Simulation summary

The initial uptake of tricarbonyl(trimethylenemethane)ruthenium with no inhibitor on bare Ru(0001) versus α-cristobalite SiO2(101) with 4.9 Si-H per nm² (precursor pressure of 10 Pa) was studied in transition-state theory on rev-vdW-DF2//r2SCAN+rVV10 (no better than guessing on published processes) (remark: this method missed its lab check on sticking probabilities; first steps on ideal surfaces, not a film's selectivity; this approach missed its lab check on selectivity; uptake on H-terminated cristobalite may be too high; uptake on Ru(0001) may be too high), where its log10 of the uptake rate on Ru(0001) over that on H-terminated cristobalite (150 °C) equals 22.6, its log10 of the uptake rate on Ru(0001) over that on H-terminated cristobalite (250 °C) equals 18.9 and its log10 of the uptake rate on Ru(0001) over that on H-terminated cristobalite (350 °C) equals 16.3.